Simulation summary

Crystal; Space group; Case; Functional; Remark; Result
monoclinic gallium oxide; -; mercury at the gallium position (Hg_Ga), charge +1, spin 1, on the Ga site with 6 O at a mean 2.00 Å, about Cs symmetry, nucleus: O with 3 Ga at 1.89 to 2.08 Å and 1 Hg at 2.20 Å, 2.2 Å from the atom with the most spin, mean of 2 alike; r²SCAN on HSE06 geometries; -; "¹⁷O nuclear quadrupole coupling e²Qq/h -3.02 MHz; local spin population from Voronoi analysis 0.196 electrons"
A-lanthanum oxide; -; hafnium-vacancy pair (Hf_La–v_O), charge 0, spin 1/2, on the O site with 4 La at a mean 2.39 Å, about Cs symmetry, nucleus: O with 1 Hf at 2.04 Å and 3 La at 2.38 to 2.47 Å, 2.45 Å from the atom with the most spin, mean of 2 alike; PBEsol on HSE06 geometries; "this charge is never the stable one; the sign means little, as η is near 1"; ¹⁷O nuclear quadrupole coupling e²Qq/h 0.64 MHz
tetragonal rutile tin dioxide; -; tungsten at the tin position (W_Sn), charge +1, spin 1/2, about D2h symmetry, nucleus: O with 3 Sn at 2.06 to 2.08 Å, 3.8 Å from the atom with the most spin, mean of 4 alike; r²SCAN on HSE06 geometries; sensitive to the k-mesh; "¹⁷O nuclear quadrupole coupling e²Qq/h 6.45 MHz; local spin population from Voronoi analysis 0.008 electrons"
HfO2; Pca21; Sc on Hf's site next to Si on Hf's site, charge -2, spin 1/2, about C1 symmetry, nucleus: O with 1 Si at 1.69 Å, 1 Sc at 2.13 Å and 1 Hf at 2.17 Å, 1.69 Å from the atom with the most spin; DD-PBE0 on HSE06 geometries; "the electron may be partly the host's own; the sign means little, as η is near 1"; ¹⁷O nuclear quadrupole coupling e²Qq/h -3.03 MHz